Computed values

## ordered Si0.25Ge0.75N in Pm
r2SCAN+D3(BJ) results
average electron effective mass: 0.45 m0

## In2O5Sr2 in I-42m
r2SCAN results
average electron effective mass: 0.32 m0